{"formula": "HfZrPb2O6", "sg": "P4mm, #99", "xc": "LDA", "remark": "doubtful: it includes the strain energy of another functional's geometry", "total-energy difference E − E_Pmm2 [meV/atom]": 0.11}
{"formula": "NbTiN2", "sg": "I4_1/amd, #141", "xc": "LDA", "remark": "doubtful: it includes the strain energy of another functional's geometry", "total-energy difference E − E_Pmm2 [meV/atom]": -121.1}
{"formula": "Ta2O5", "sg": "Cmmm, #65", "xc": "GGA-PBE", "total-energy difference E − E_Pmm2 [meV/atom]": -43.48}
{"formula": "TiZrPb2O6", "sg": "Pmm2, #25", "case": "initial structure: Pm", "xc": "GGA-PBE", "remark": "doubtful: it includes the strain energy of another functional's geometry", "total-energy difference E − E_Pmm2 [meV/atom]": -0.20}
{"formula": "Zr2SrBaO6", "sg": "P4/mmm, #123", "xc": "SCAN", "remark": "doubtful: it includes the strain energy of another functional's geometry", "total-energy difference E − E_Pmm2 [meV/atom]": -0.30}
{"formula": "Nb2O5", "sg": "P2/m, #10", "xc": "MACE-MPA-0 (machine-learned potential)", "remark": "doubtful", "total-energy difference E − E_Pmm2 [meV/atom]": -44.30}
{"formula": "TiHfPb2O6", "sg": "R3m, #160", "xc": "GGA-PBE", "remark": "doubtful: it includes the strain energy of another functional's geometry", "total-energy difference E − E_Pmm2 [meV/atom]": 6.07}
{"formula": "Sr2ZrTiO6", "sg": "I4/m", "xc": "SevenNet-l3i5 (machine-learned potential)", "total-energy difference E − E_Pmm2 [meV/atom]": -24.15}
{"formula": "Sn2SSe", "sg": "P4/mmm", "xc": "rSCAN", "remark": "doubtful: it includes the strain energy of another functional's geometry", "total-energy difference E − E_Pmm2 [meV/atom]": 4.81}
{"formula": "B2 CoFe", "sg": "Pm-3m", "xc": "EAM (force field)", "total-energy difference E − E_Pmm2 [meV/atom]": 5.19}
{"formula": "NbTaK2O6", "sg": "Fm-3m, #225", "xc": "GGA-PBE", "remark": "doubtful: it includes the strain energy of another functional's geometry", "total-energy difference E − E_Pmm2 [meV/atom]": 2.63}
{"formula": "Sn2ZrTiO6", "sg": "R3m", "xc": "LAK", "remark": "doubtful: it includes the strain energy of another functional's geometry", "total-energy difference E − E_Pmm2 [meV/atom]": -20.52}
{"formula": "MoTi", "sg": "Pm-3m, #221", "xc": "PET-MAD-S 1.6 (machine-learned potential)", "total-energy difference E − E_Pmm2 [meV/atom]": 45.27}
{"formula": "SnZrSr2O6", "sg": "I4/m, #87", "xc": "revTPSS", "remark": "doubtful: it includes the strain energy of another functional's geometry", "total-energy difference E − E_Pmm2 [meV/atom]": -41.37}
{"formula": "Al3Ir", "sg": "P-6m2, #187", "xc": "GGA-PBE", "remark": "doubtful: it includes the strain energy of another functional's geometry", "total-energy difference E − E_Pmm2 [meV/atom]": 150.2}
{"formula": "Ta2S5", "sg": "Pmmn, #59", "xc": "RPBE", "remark": "doubtful: it includes the strain energy of another functional's geometry", "total-energy difference E − E_Pmm2 [meV/atom]": -184.2}
{"formula": "TiSnPb2O6", "sg": "Pm, #6", "xc": "WC", "remark": "doubtful: it includes the strain energy of another functional's geometry", "total-energy difference E − E_Pmm2 [meV/atom]": -2.66}
{"formula": "Ba2SnTiO6", "sg": "P4mm", "xc": "MACE-MPA-0 (machine-learned potential)", "total-energy difference E − E_Pmm2 [meV/atom]": -9.74}